Simulation summary

| crystal | space group | case | functional | magnetization M [μ_B/atom] |
|---|---|---|---|---|
| gadolinium hydride GdH3 | P6_3/mmc | (0001)-plane biaxial strain: -1% | DFT-HSE06 | 1.75 |